Simulation summary

According to CCSD(T)//ωB97X-D3(BJ), the gas-phase electron-impact dissociative ionization NbF₃ + e⁻ → F⁺ + NbF₂ + 2e⁻ (remark: not checked against measurements; a ground state's spin is unsure) has a minimum energy thermochemically required for the reaction at 0 K of 22.98 eV.
At the ωB97M-V//ωB97X-D3(BJ) level, gas-phase negative ion formation via e⁻ + SeO(OH) → Se(OH)⁻ + O (remark: not checked against measurements) shows a minimum energy thermochemically required for the reaction at 0 K of 2.32 eV.
According to B2GP-PLYP-D3(BJ)//ωB97X-D3(BJ), the gas-phase dissociative ionization e⁻ + iPr → CH3CH + CH3⁺ + 2 e⁻ (parent molecule: isopropyl radical) (remark: not checked against measurements; a ground state's spin is unsure) has a minimum energy thermochemically required for the reaction at 0 K of 13.90 eV.
At the ωB97M-V//ωB97X-D3(BJ) level, the gas-phase dissociative ionization e⁻ + PH2(NMe2) → PH2⁺ + NMe2 + 2 e⁻ (remark: not checked against measurements) shows a minimum energy thermochemically required for the reaction at 0 K of 12.51 eV.
At the ωB97M-V//ωB97X-D3(BJ) level, the gas-phase reaction e + RuH₂(PF₃)₃ → RuH₂(PF₃)₂⁺ + PF₃⁻ + e (ion-pair formation, rearranged cation) (remark: not checked against measurements) shows a minimum energy thermochemically required for the reaction at 0 K of 10.26 eV.
At the ωB97M-V//ωB97X-D3(BJ) level, the gas-phase electron-impact dissociative ionization e + SbO₂(OH) → SbO₂⁺ + OH + 2e (remark: not checked against measurements; unsure, as CCSD(T) disagrees; a ground state's spin is unsure) shows a minimum energy thermochemically required for the reaction at 0 K of 12.74 eV.
At the r2SCAN-D4//ωB97X-D3(BJ) level, the gas-phase dissociative electron attachment e⁻ + Fe(CO)3(CNMe) → Fe(CO)3⁻ + CNMe (CNMe: methyl isocyanide) (remark: not checked against measurements; a ground state's spin is unsure) shows a minimum energy thermochemically required for the reaction at 0 K of -0.08 eV.
According to ωB97M-V//ωB97X-D3(BJ), the gas-phase dissociative electron attachment e⁻ + MgEt(NH2) → MgEt + NH2⁻ (remark: not checked against measurements) has a minimum energy thermochemically required for the reaction at 0 K of 2.95 eV.
At the PBE0-D3(BJ)//ωB97X-D3(BJ) level, gas-phase negative ion formation via e⁻ + WOS₂ → WS₂⁻ + O (remark: not checked against measurements) shows a minimum energy thermochemically required for the reaction at 0 K of 3.84 eV.
According to PBE0-D3(BJ)//ωB97X-D3(BJ), the gas-phase dissociative ionization e⁻ + PH2(OH) → PH2 + OH⁺ + 2 e⁻ (remark: not checked against measurements) has a minimum energy thermochemically required for the reaction at 0 K of 16.60 eV.
According to ωB97M-V//ωB97X-D3(BJ), the reaction CF₂Br(g) + e⁻ → CFBr(g) + F⁻(g) (remark: not checked against measurements) has a minimum energy thermochemically required for the reaction at 0 K of 0.65 eV.
At the PBE0-D3(BJ)//ωB97X-D3(BJ) level, the gas-phase DI channel e⁻ + ReOF₃ → 2e⁻ + ReF₃⁺ + O (remark: not checked against measurements) shows a minimum energy thermochemically required for the reaction at 0 K of 14.96 eV.
At the B2GP-PLYP-D3(BJ)//ωB97X-D3(BJ) level, the gas-phase dissociative electron attachment e⁻ + Hnacnac → CH3NHCCHC(CH3)NCH3⁻ + CH3 (parent molecule: N,N'-dimethyl-2,4-pentanediimine (enamine)) (remark: not checked against measurements) shows a minimum energy thermochemically required for the reaction at 0 K of 2.99 eV.
At the B2GP-PLYP-D3(BJ)//ωB97X-D3(BJ) level, gas-phase negative ion formation via e⁻ + CBr₂I → CBrI⁻ + Br (remark: not checked against measurements) shows a minimum energy thermochemically required for the reaction at 0 K of 0.35 eV.
According to ωB97M-V//ωB97X-D3(BJ), gas-phase dissociative attachment (e + TiF₂(OH) → OH⁻ + TiF₂) (remark: not checked against measurements) has a minimum energy thermochemically required for the reaction at 0 K of 3.42 eV.
According to CCSD(T)//ωB97X-D3(BJ), the gas-phase dissociative electron attachment e⁻ + HfCl3(NHMe) → HfCl3⁻ + NHMe (remark: not checked against measurements) has a minimum energy thermochemically required for the reaction at 0 K of 2.99 eV.
According to CCSD(T)//ωB97X-D3(BJ), gas-phase dissociative attachment (e + Bi(NH₂)₂ → NH₂⁻ + Bi(NH₂)) (remark: not checked against measurements) has a minimum energy thermochemically required for the reaction at 0 K of 1.20 eV.
According to r2SCAN-D4//ωB97X-D3(BJ), the gas-phase dissociative ionization e⁻ + Ru(PhEt) → Ru⁺ + PhEt + 2 e⁻ (PhEt: ethylbenzene) (remark: not checked against measurements; an atom's spin-orbit lowering may be too small) has a minimum energy thermochemically required for the reaction at 0 K of 9.44 eV.
According to B2GP-PLYP-D3(BJ)//ωB97X-D3(BJ), the gas-phase dissociative electron attachment e⁻ + ZnCl2(OH2) → ZnCl2⁻ + H2O (remark: not checked against measurements) has a minimum energy thermochemically required for the reaction at 0 K of -0.55 eV.
At the B2GP-PLYP-D3(BJ)//ωB97X-D3(BJ) level, the gas-phase dissociative ionization e⁻ + ScCl2(OEt) → ScCl2⁺ + OEt + 2 e⁻ (remark: not checked against measurements; a structure keeps a stray imaginary mode) shows a minimum energy thermochemically required for the reaction at 0 K of 12.32 eV.
According to B2GP-PLYP-D3(BJ)//ωB97X-D3(BJ), the gas-phase ion-pair formation e⁻ + Ru(Me-amd)2(CO) → Ru(Me-amd)(CO)⁺ + Me-amd⁻ + e⁻ (Me-amd: N,N'-dimethylacetamidinato) (remark: not checked against measurements) has a minimum energy thermochemically required for the reaction at 0 K of 8.64 eV.
According to B2GP-PLYP-D3(BJ)//ωB97X-D3(BJ), the gas-phase dissociative electron attachment e⁻ + GaFI2 → GaI2⁻ + F (remark: not checked against measurements) has a minimum energy thermochemically required for the reaction at 0 K of 1.95 eV.
At the ωB97M-V//ωB97X-D3(BJ) level, the gas-phase ion-pair formation e⁻ + AsOI2 → AsOI⁺ + I⁻ + e⁻ (remark: not checked against measurements) shows a minimum energy thermochemically required for the reaction at 0 K of 6.82 eV.
According to r2SCAN-D4//ωB97X-D3(BJ), the reaction RuF(CO)₄(g) + e⁻ → Ru(CO)₄(g) + F⁻(g) (remark: not checked against measurements) has a minimum energy thermochemically required for the reaction at 0 K of 0.31 eV.